Relaxed structures from a DFT study of S on C's site at the C core of the 90° Shockley partial in SiC (F-43m)

They can include metastable forms and reference structures, such as a clean host or a free molecule. Learned potentials proposed many of the starting structures, and made any amorphous part.

The defect in the dipole's cell (C287SSi288), relaxed in r2SCAN:
576
Lattice="15.0888 -15.1411 0.0158 16.9147 15.1411 -0.0209 0 0 12.3218" pbc="T T T"
Si 17.46 -12.284 0.011
C 12.051 -10.418 0.01
Si 13.837 -9.777 0.01
C 8.443 -7.876 0.018
C 13.82 -7.886 0.007
Si 15.604 -7.255 0.006
C 15.639 -5.368 0.005
C 20.924 -5.379 0.005
Si 22.695 -4.792 0.025
Si 6.604 -4.692 0.011
Si 17.422 -4.736 0.005
C 22.753 -2.891 0.024
C 27.851 -2.921 0.01
C 6.527 -2.801 0.006
C 17.528 -2.849 0.002
Si 2.879 -2.195 0.011
Si 14.031 -2.201 0.002
Si 19.312 -2.223 -0.001
C 2.618 -0.308 0.032
C 14.293 -0.318 0.003
Si 0.817 0.322 0.004
Si 6.053 0.362 0.016
C 27.255 2.148 0.007
C 16.281 2.21 -0.002
Si 18.077 2.845 -0.003
Si 29.05 2.833 -0.006
Si 12.828 2.892 -0.001
C 18.157 4.736 0
C 23.546 4.697 0.032
C 12.87 4.761 0.005
Si 25.35 5.347 0.009
Si 14.634 5.372 0.002
Si 19.948 5.36 0.005
C 9.34 7.241 -0.003
C 14.639 7.253 0.005
C 19.969 7.258 0.002
Si 11.108 7.839 0.021
Si 16.405 7.884 -0.001
Si 21.758 7.895 0.007
C 16.366 9.774 -0.005
C 21.733 9.794 -0.004
Si 12.836 10.346 0.007
Si 18.132 10.409 -0.007
C 18.033 12.299 -0.015
Si 14.485 12.898 -0.015
Si 10.916 0.495 0.138
Si 23.522 2.787 0.083
C 11.088 9.707 0.052
Si 24.525 -2.323 0.179
C 25.11 -0.485 0.689
Si 8.817 0.503 1.165
C 26.633 -0.501 1.346
C 9.41 -2.733 1.449
C 13.052 -12.938 1.547
C 14.737 -10.407 1.549
C 20.03 -10.366 1.53
Si 16.506 -9.77 1.547
C 11.129 -7.887 1.547
C 16.488 -7.887 1.545
C 21.775 -7.881 1.537
Si 12.929 -7.252 1.548
Si 23.544 -7.297 1.55
Si 18.257 -7.25 1.544
C 12.964 -5.355 1.547
C 18.287 -5.37 1.543
C 7.551 -5.294 1.548
Si 20.057 -4.753 1.546
Si 9.37 -4.658 1.509
Si 14.768 -4.731 1.546
C 20.143 -2.868 1.539
C 14.875 -2.841 1.548
Si 11.34 -2.153 1.526
Si 16.685 -2.207 1.542
C 22.171 -0.38 1.497
C 16.926 -0.32 1.53
Si 18.734 0.317 1.51
Si 30.195 0.312 1.52
C 3.26 2.229 1.533
C 13.651 2.217 1.54
C 18.957 2.205 1.531
C 8.45 2.318 1.465
Si 15.428 2.846 1.54
Si 20.779 2.819 1.541
Si 4.984 2.904 1.516
Si 10.203 2.942 1.524
C 15.499 4.736 1.541
C 20.847 4.719 1.545
C 26.244 4.67 1.539
C 10.221 4.794 1.538
Si 6.696 5.401 1.507
Si 11.993 5.373 1.544
Si 17.277 5.367 1.54
C 17.294 7.26 1.54
C 22.667 7.262 1.55
Si 13.753 7.865 1.547
Si 19.074 7.894 1.54
C 13.719 9.745 1.549
C 19.043 9.79 1.535
Si 15.47 10.389 1.537
Si 20.824 10.434 1.535
C 15.377 12.277 1.526
Si 17.118 12.928 1.525
C 16.897 14.82 1.521
Si 14.818 -12.293 1.55
Si 11.132 -9.798 1.553
Si 7.545 -7.223 1.559
C 23.542 -5.443 1.558
Si 25.291 -4.844 1.626
C 3.826 -2.81 1.555
Si 21.91 -2.27 1.559
Si 26.981 -2.342 1.565
Si 5.614 -2.142 1.568
C 5.338 -0.255 1.613
C 11.758 -0.3 1.59
Si 3.485 0.344 1.564
Si 13.503 0.324 1.56
Si 26.266 2.742 1.564
Si 22.65 5.346 1.572
C 11.992 7.239 1.556
C 25.269 -2.993 1.713
C 24.374 2.119 1.661
Si 23.904 0.251 1.9
C 9.094 -0.277 2.893
Si 8.604 -2.104 3.021
C 29.294 -0.338 3.015
Si 21.323 0.277 3.026
Si 27.432 0.269 2.974
Si 7.58 2.946 3.014
C 7.58 4.802 3.041
C 15.715 -12.927 3.089
Si 17.466 -12.285 3.092
C 12.05 -10.421 3.089
C 17.394 -10.403 3.087
Si 13.835 -9.779 3.088
Si 19.149 -9.759 3.081
C 8.442 -7.879 3.096
C 13.822 -7.889 3.086
C 19.129 -7.888 3.082
Si 15.605 -7.255 3.085
Si 20.891 -7.273 3.079
Si 10.238 -7.225 3.084
C 15.642 -5.369 3.084
C 20.9 -5.414 3.084
C 10.257 -5.302 3.071
Si 22.662 -4.846 3.091
Si 12.081 -4.704 3.087
Si 17.424 -4.735 3.082
Si 6.655 -4.632 3.094
C 22.674 -3.017 3.087
C 17.53 -2.85 3.08
C 27.858 -2.912 3.106
C 12.164 -2.808 3.096
C 6.647 -2.667 3.092
Si 2.872 -2.197 3.089
Si 14.023 -2.194 3.091
Si 19.312 -2.222 3.078
C 2.627 -0.306 3.088
C 14.296 -0.313 3.113
C 19.541 -0.334 3.057
Si 0.831 0.324 3.074
Si 10.869 0.345 3.091
Si 16.097 0.32 3.089
C 11.017 2.237 3.059
C 16.286 2.211 3.079
C 21.655 2.164 3.098
C 27.246 2.165 3.067
C 5.823 2.352 3.068
Si 12.794 2.849 3.075
Si 18.081 2.844 3.074
Si 29.037 2.826 3.062
C 12.851 4.732 3.082
C 18.162 4.739 3.079
C 23.546 4.694 3.128
Si 25.35 5.339 3.086
Si 9.344 5.395 3.072
Si 14.623 5.357 3.081
Si 19.955 5.367 3.084
C 14.633 7.242 3.084
C 9.339 7.252 3.081
C 19.978 7.271 3.08
Si 11.109 7.839 3.1
Si 16.401 7.879 3.081
Si 21.771 7.913 3.084
C 11.094 9.697 3.125
C 16.364 9.769 3.077
C 21.764 9.835 3.076
Si 12.834 10.348 3.094
Si 18.129 10.406 3.074
C 18.029 12.296 3.066
Si 14.476 12.912 3.059
Si 6.017 0.501 3.215
Si 23.52 2.779 3.186
Si 24.352 -2.35 3.263
C 23.839 -0.514 3.731
Si 8.109 0.509 4.25
C 22.3 -0.499 4.409
C 26.748 -0.383 4.545
C 8.439 2.321 4.549
C 13.039 -12.939 4.623
Si 14.812 -12.298 4.628
C 14.734 -10.41 4.629
C 20.029 -10.363 4.63
Si 11.151 -9.774 4.629
Si 16.504 -9.772 4.627
C 11.139 -7.872 4.623
C 16.486 -7.889 4.626
C 21.776 -7.879 4.62
Si 18.254 -7.254 4.622
Si 23.544 -7.287 4.635
Si 7.545 -7.223 4.637
Si 12.935 -7.246 4.624
C 12.97 -5.354 4.622
C 18.283 -5.376 4.624
C 23.543 -5.428 4.642
C 7.551 -5.297 4.633
Si 20.052 -4.765 4.621
Si 9.367 -4.661 4.622
Si 14.772 -4.731 4.624
C 20.13 -2.891 4.62
C 3.809 -2.829 4.624
C 14.884 -2.846 4.624
C 9.403 -2.734 4.619
Si 21.892 -2.327 4.606
Si 26.967 -2.278 4.628
Si 16.692 -2.206 4.621
Si 5.579 -2.144 4.629
C 16.937 -0.321 4.622
Si 3.422 0.336 4.648
Si 13.437 0.336 4.647
Si 18.73 0.318 4.601
Si 30.165 0.31 4.574
C 3.253 2.229 4.622
C 13.639 2.219 4.62
C 18.948 2.208 4.617
Si 15.424 2.843 4.617
Si 20.764 2.833 4.619
Si 26.341 2.82 4.634
Si 4.979 2.91 4.62
Si 10.197 2.897 4.598
C 15.497 4.734 4.621
C 20.842 4.729 4.626
C 26.279 4.717 4.621
C 10.217 4.766 4.608
Si 6.698 5.399 4.593
Si 11.988 5.361 4.624
Si 17.277 5.365 4.62
Si 22.642 5.359 4.642
C 11.991 7.23 4.634
C 17.292 7.257 4.62
C 22.664 7.27 4.629
Si 13.753 7.859 4.626
Si 19.072 7.888 4.62
C 13.721 9.736 4.627
C 19.04 9.783 4.615
Si 15.469 10.391 4.616
Si 20.819 10.425 4.615
C 15.375 12.284 4.603
Si 17.117 12.931 4.603
C 16.894 14.823 4.587
Si 25.3 -4.836 4.675
C 25.282 -2.979 4.729
Si 11.297 -2.155 4.652
C 5.165 -0.281 4.682
C 11.575 -0.27 4.694
C 24.557 2.149 4.736
Si 25.005 0.27 4.912
C 7.826 -0.283 5.96
Si 21.482 0.273 6.032
Si 19.322 -2.221 6.149
Si 8.324 -2.137 6.094
C 19.628 -0.337 6.103
C 29.363 -0.341 6.128
Si 16.087 0.321 6.15
Si 27.576 0.267 6.08
C 21.686 2.169 6.135
C 5.874 2.257 6.144
Si 7.589 2.932 6.101
C 7.578 4.79 6.127
Si 9.345 5.381 6.146
C 18.033 12.299 6.147
Si 14.479 12.905 6.142
C 15.708 -12.928 6.171
Si 17.46 -12.284 6.173
C 12.054 -10.414 6.17
C 17.393 -10.398 6.168
Si 13.838 -9.775 6.17
Si 19.146 -9.742 6.162
C 8.444 -7.874 6.177
C 13.821 -7.885 6.167
C 19.134 -7.87 6.163
Si 15.605 -7.253 6.166
Si 20.901 -7.256 6.16
Si 10.242 -7.235 6.163
C 15.642 -5.367 6.166
C 20.923 -5.38 6.166
C 10.272 -5.327 6.151
Si 22.691 -4.793 6.176
Si 6.604 -4.691 6.172
Si 12.091 -4.714 6.162
Si 17.425 -4.734 6.164
C 22.75 -2.9 6.18
C 27.851 -2.922 6.164
C 6.527 -2.801 6.167
C 12.195 -2.826 6.161
C 17.534 -2.847 6.162
Si 2.879 -2.195 6.173
Si 14.031 -2.201 6.163
C 2.617 -0.308 6.194
C 14.292 -0.317 6.163
Si 0.815 0.322 6.167
Si 6.053 0.362 6.178
C 16.281 2.211 6.159
C 27.268 2.16 6.164
C 11.073 2.343 6.153
Si 18.078 2.846 6.155
Si 23.525 2.8 6.191
Si 29.049 2.836 6.153
Si 12.827 2.892 6.16
C 18.157 4.737 6.161
C 23.549 4.704 6.183
C 12.87 4.761 6.165
Si 25.354 5.348 6.162
Si 14.634 5.372 6.163
Si 19.949 5.36 6.164
C 9.34 7.239 6.156
C 14.639 7.253 6.166
C 19.97 7.258 6.164
Si 11.108 7.835 6.173
Si 16.404 7.885 6.161
Si 21.757 7.895 6.168
C 11.089 9.701 6.194
C 16.366 9.774 6.157
C 21.733 9.795 6.158
Si 12.835 10.345 6.162
Si 18.132 10.409 6.155
Si 24.516 -2.339 6.303
Si 10.916 0.495 6.299
C 25.077 -0.521 6.725
Si 8.817 0.502 7.326
C 26.59 -0.499 7.475
C 9.41 -2.733 7.61
C 8.449 2.318 7.626
C 13.051 -12.936 7.708
Si 14.817 -12.293 7.711
C 14.737 -10.407 7.709
C 20.029 -10.367 7.691
Si 11.136 -9.794 7.71
Si 16.505 -9.77 7.708
C 11.13 -7.884 7.707
C 16.488 -7.887 7.706
C 21.772 -7.883 7.698
Si 12.93 -7.251 7.709
Si 18.257 -7.25 7.704
Si 23.542 -7.305 7.708
Si 7.546 -7.223 7.718
C 12.965 -5.354 7.708
C 18.287 -5.37 7.704
C 23.539 -5.449 7.717
C 7.551 -5.294 7.708
Si 20.055 -4.755 7.702
Si 9.37 -4.658 7.67
Si 14.769 -4.73 7.706
C 20.146 -2.867 7.7
C 3.826 -2.811 7.717
C 14.875 -2.841 7.708
Si 21.911 -2.276 7.699
Si 26.985 -2.335 7.707
Si 11.34 -2.153 7.686
Si 16.685 -2.207 7.698
Si 5.614 -2.143 7.729
C 22.166 -0.37 7.656
C 16.928 -0.32 7.684
Si 3.485 0.344 7.725
Si 13.503 0.324 7.72
Si 18.736 0.316 7.651
Si 30.178 0.313 7.673
Si 23.882 0.357 7.742
C 3.26 2.229 7.694
C 13.651 2.217 7.702
C 18.961 2.203 7.689
Si 15.429 2.847 7.701
Si 20.782 2.819 7.687
Si 26.285 2.754 7.702
Si 4.983 2.904 7.677
Si 10.203 2.942 7.685
C 15.499 4.736 7.703
C 20.85 4.717 7.704
C 26.246 4.676 7.697
C 10.221 4.793 7.698
Si 22.652 5.343 7.727
Si 6.695 5.399 7.668
Si 11.993 5.373 7.704
Si 17.277 5.367 7.701
C 11.991 7.239 7.715
C 17.294 7.26 7.702
C 22.669 7.259 7.711
Si 13.752 7.866 7.707
Si 19.074 7.893 7.702
C 13.716 9.747 7.709
C 19.043 9.789 7.697
Si 15.468 10.392 7.697
Si 20.824 10.433 7.696
C 15.372 12.28 7.686
Si 17.114 12.929 7.685
C 16.887 14.821 7.681
Si 25.301 -4.885 7.764
C 25.284 -3.029 7.833
C 5.338 -0.256 7.774
C 11.758 -0.3 7.75
C 24.379 2.149 7.793
C 9.094 -0.277 9.054
Si 27.407 0.274 9.129
C 12.049 -10.42 9.249
C 17.393 -10.403 9.248
Si 13.836 -9.779 9.248
Si 19.148 -9.761 9.242
C 13.821 -7.889 9.247
C 19.127 -7.889 9.243
Si 15.605 -7.256 9.246
Si 20.888 -7.28 9.24
Si 10.239 -7.224 9.245
C 15.641 -5.37 9.245
C 20.893 -5.418 9.246
C 10.258 -5.302 9.232
Si 12.081 -4.704 9.247
Si 17.422 -4.737 9.242
C 17.527 -2.852 9.239
Si 2.871 -2.197 9.25
Si 19.304 -2.226 9.233
Si 8.604 -2.105 9.182
C 2.626 -0.306 9.248
C 19.519 -0.336 9.211
C 29.276 -0.337 9.174
Si 0.829 0.324 9.231
Si 16.099 0.32 9.246
Si 21.264 0.303 9.15
C 11.017 2.237 9.22
C 16.288 2.21 9.238
C 27.237 2.17 9.224
C 5.822 2.352 9.229
Si 12.794 2.849 9.237
Si 18.083 2.843 9.233
Si 29.038 2.827 9.22
Si 7.58 2.945 9.175
C 12.85 4.733 9.244
C 18.163 4.737 9.239
C 7.579 4.801 9.202
Si 25.354 5.342 9.244
Si 9.343 5.393 9.233
Si 14.623 5.358 9.242
Si 19.957 5.365 9.244
C 14.632 7.243 9.245
C 9.338 7.251 9.242
C 19.979 7.268 9.241
Si 16.401 7.88 9.241
Si 21.772 7.91 9.245
C 16.363 9.769 9.237
C 21.765 9.832 9.237
Si 18.129 10.406 9.234
C 18.028 12.296 9.225
Si 14.472 12.915 9.217
C 15.714 -12.927 9.25
Si 17.466 -12.285 9.253
C 8.443 -7.879 9.256
Si 22.653 -4.871 9.251
Si 6.656 -4.634 9.255
C 22.666 -3.018 9.251
C 27.848 -2.902 9.263
C 12.164 -2.808 9.257
C 6.647 -2.668 9.253
Si 14.023 -2.195 9.251
C 14.297 -0.313 9.272
Si 10.869 0.345 9.252
C 21.655 2.162 9.26
Si 23.518 2.78 9.343
C 23.551 4.687 9.289
Si 11.11 7.833 9.262
C 11.093 9.692 9.286
Si 12.833 10.35 9.254
Si 24.402 -2.586 9.373
Si 6.017 0.501 9.376
S 23.811 -0.455 9.975
Si 8.11 0.509 10.411
C 22.123 -0.505 10.621
C 26.755 -0.379 10.733
Si 30.167 0.31 10.729
C 8.439 2.321 10.71
C 16.894 14.823 10.744
C 13.036 -12.941 10.783
Si 14.811 -12.299 10.789
C 14.732 -10.412 10.79
C 20.028 -10.364 10.791
Si 11.156 -9.767 10.791
Si 16.503 -9.774 10.788
C 11.14 -7.87 10.784
C 16.484 -7.891 10.787
C 21.775 -7.88 10.781
Si 18.251 -7.257 10.784
Si 23.544 -7.293 10.799
Si 7.545 -7.225 10.799
Si 12.936 -7.245 10.786
C 12.97 -5.354 10.783
C 18.277 -5.381 10.785
C 23.543 -5.429 10.805
C 7.551 -5.298 10.794
Si 20.042 -4.777 10.787
Si 9.367 -4.662 10.783
Si 14.771 -4.731 10.785
C 20.111 -2.902 10.782
C 3.809 -2.829 10.784
C 14.882 -2.846 10.785
C 9.403 -2.735 10.78
Si 21.862 -2.375 10.792
Si 26.976 -2.28 10.799
Si 11.297 -2.155 10.813
Si 16.688 -2.207 10.781
Si 5.579 -2.144 10.789
C 5.165 -0.282 10.843
C 16.933 -0.322 10.782
Si 3.422 0.336 10.807
Si 13.439 0.335 10.807
Si 18.718 0.32 10.766
C 3.253 2.229 10.783
C 13.639 2.219 10.781
C 18.948 2.207 10.778
Si 15.425 2.842 10.778
Si 20.762 2.833 10.787
Si 4.979 2.909 10.781
Si 10.197 2.897 10.759
Si 26.358 2.851 10.792
C 15.498 4.733 10.781
C 20.842 4.727 10.788
C 26.283 4.731 10.783
C 10.217 4.766 10.769
Si 6.697 5.398 10.754
Si 11.987 5.362 10.786
Si 17.278 5.365 10.78
Si 22.643 5.351 10.809
C 11.989 7.232 10.799
C 17.292 7.256 10.78
C 22.666 7.264 10.79
Si 13.752 7.86 10.787
Si 19.072 7.887 10.78
C 13.719 9.739 10.787
C 19.04 9.782 10.774
Si 15.468 10.391 10.776
Si 20.819 10.424 10.775
C 15.373 12.284 10.762
Si 17.117 12.93 10.762
Si 25.309 -4.862 10.854
C 25.29 -2.987 10.904
C 11.576 -0.271 10.855
C 24.569 2.18 10.923
Si 25.175 0.424 11.356
C 7.826 -0.283 12.121
C 15.708 -12.928 12.332
C 17.393 -10.398 12.329
Si 19.146 -9.743 12.323
C 19.134 -7.87 12.324
Si 20.902 -7.256 12.324
Si 10.242 -7.235 12.326
C 10.271 -5.327 12.312
Si 12.091 -4.715 12.323
C 12.194 -2.826 12.322
Si 8.324 -2.137 12.255
C 19.602 -0.335 12.276
C 29.392 -0.347 12.292
Si 16.087 0.32 12.314
Si 21.425 0.29 12.282
Si 27.629 0.254 12.274
C 21.679 2.168 12.304
C 5.874 2.257 12.305
C 11.073 2.343 12.314
Si 7.589 2.932 12.263
C 7.579 4.79 12.288
Si 9.345 5.382 12.308
